Calculated properties

| Compound | Symmetry | System | Functional | Remark | top zone-centre optical mode [cm-1] |
|---|---|---|---|---|---|
| tetradecafluoropentacene | C2/m | at a pressure of 8 GPa | HSE06+D3 | without LO-TO splitting | 2402 |
| FeCoCl3I | P1 | - | PET-OMat-S (machine-learned potential) | without LO-TO splitting | 292 |
| GaAl4P5 | I-4m2 | - | GFN1-xTB (tight binding) | without LO-TO splitting | 420 |
| Nb2Co3Al | Cmmm | - | MACE-MPA-0 (machine-learned potential) | without LO-TO splitting | 374 |
| F6 Mg1 Na2 Zn1 | R3 | - | SevenNet-0 (machine-learned potential) | without LO-TO splitting | 478 |
| C$_4$H$_5$N$_3$Se | P$\bar{1}$ | at a pressure of 4.5 GPa | PET-OMat-S+D3(BJ) (machine-learned potential) | without LO-TO splitting | 3185 |
| Mo1 Ni3 | P6$_3$/mmc | - | PET-OMat-S (machine-learned potential) | without LO-TO splitting | 259 |
| Lu2S2Te | Immm | - | PBEsol | without LO-TO splitting | 318 |
| Ba2 Bi1 Cl1 | R$\bar{3}$m | - | PBEsol | without LO-TO splitting | 108 |
| Pd5 Pt3 W4 | C2 | - | EAM (force field) | without LO-TO splitting | 188 |
| Fr2 H6 Zr1 | P$\bar{3}$m1 | - | PET-MAD-S 1.6+D3(BJ) (machine-learned potential) | without LO-TO splitting | 1547 |
| Eu2 F1 H3 | P$\bar{3}$m1 | - | r2SCAN | without LO-TO splitting | 1177 |
| ZnHfO3 | R3c | - | SevenNet-0 (machine-learned potential) | without LO-TO splitting | 729 |
| Cr1 N1 Zr2 | P6$_3$/mmc | - | PET-OMat-S (machine-learned potential) | not the ground state; without LO-TO splitting | 475 |
| Sc4LiAg3 | P4/mmm | - | PET-OMAD-S (machine-learned potential) | without LO-TO splitting | 361 |
| Zr2GeC MAX phase | P63/mmc | - | HSE06 | without LO-TO splitting | 579 |
| Co1 Ir1 Mo4 Si2 | P$\bar{4}$m2 | - | PBEsol | without LO-TO splitting | 312 |
| Hf2 In1 Nb1 | Cmcm | - | PET-OMat-S (machine-learned potential) | without LO-TO splitting | 178 |
| hcp nickel | - | (10$\bar{1}$0) biaxial strain, ε = -2% | MACE-MPA-0 (machine-learned potential) | without LO-TO splitting | 309 |
| N2 Ni1 Sn1 | I$\bar{4}$2d | - | MACE-MPA-0 (machine-learned potential) | without LO-TO splitting | 412 |
| Ba1 Ge2 Pd1 Si1 | I4mm | - | PET-OMAD-S (machine-learned potential) | without LO-TO splitting | 282 |
| Bi1 Hf1 N4 Zr2 | P2/m | - | PBEsol | without LO-TO splitting | 480 |
| Hf5 Ni1 Pt1 Ti1 | Pmm2 | - | SevenNet-0 (machine-learned potential) | without LO-TO splitting | 222 |
| Ti4CoRh | P4/mmm | - | MACE-MPA-0 (machine-learned potential) | without LO-TO splitting | 326 |